{"compound": "Li2TaNbO6", "space_group": "R3", "method": "PET-MAD-S 1.6 (machine-learned potential)", "Voigt–Reuss–Hill shear modulus [GPa]": 74.94, "Hill-averaged Young's modulus [GPa]": 185.3, "LiTaO3–LiNbO3 mixing energy (R3c endmembers as reference) [meV per atom]": 2.136, "Hill-averaged Poisson ratio": 0.236, "polycrystalline longitudinal sound velocity [km s⁻¹]": 5.979, "polycrystalline transverse sound velocity [km s⁻¹]": 3.514}
{"compound": "Ge1 Si8 Sn1", "space_group": "No. 160", "system": "neutral vacant Si site (VSi) (site 8 of 8), 30-atom host supercell, chemical potentials taken from the elemental phases", "method": "LDA", "remark": "doubtful: it includes the strain energy of another functional's geometry", "E_form [eV]": 2.97}
{"compound": "B1 N1", "space_group": "No. 187", "system": "nanosheet, 3 ML", "method": "LDA", "EA [eV]": 1.76, "experiment": "B1 N1 (cubic, F-43m): electron affinity -0.3 eV"}
{"compound": "Co2 Sn1 Zn1", "space_group": "No. 123", "method": "PBEsol", "theoretical E_gap [eV]": 0.00}
{"compound": "NiH", "space_group": "Fm-3m", "system": "(001) surface, 9.2 Å film", "method": "PBEsol", "remark": "doubtful", "near-Fermi-level density of states (DOS, window half-width ≈ 0.2 eV) [states/eV per atom]": 0.525}
{"compound": "anatase HfO2(110) surface", "system": "5.7 Å slab", "method": "PBE", "mean nearest-neighbour distance [Å]": 1.973, "extent of the slab's atomic coordinates along the surface normal [Å]": 4.632, "minimum interatomic distance [Å]": 1.954}
{"compound": "Al1 In1 N3 Sc1", "space_group": "No. 156", "system": "neutral H interstitial (H_i), 24-atom supercell", "method": "r2SCAN", "remark": "doubtful", "total magnetic moment per cell [μB]": 0.125, "highest spin moment of any atom [μB]": 0.023}
{"compound": "O1 Pb1", "system": "nanosheet", "method": "HSE06", "theoretical E_gap [eV]": 3.51}